Simulation summary

At the HSE06 on r2SCAN+rVV10 geometries level, zinc blende GaN doped with 4.17% Cr on the cation sites (fully relaxed, single Ga46Cr2N48 SQS) (remark: not checked against measurements) shows an E_VBM − E_VBM(wurtzite), aligned at the anions of 0.12 eV and a CBM relative to wurtzite CBM (aligned at the anions) of -0.18 eV.
According to HSE06 on r2SCAN+rVV10 geometries, zinc blende AlN with As on 4.17% of the anion sites (stress-free, Al48N46As2 cell) (remark: not checked against measurements) has an E_VBM − E_VBM(wurtzite), aligned at the anions of -0.02 eV and a CBM relative to wurtzite CBM (aligned at the anions) of -1.31 eV.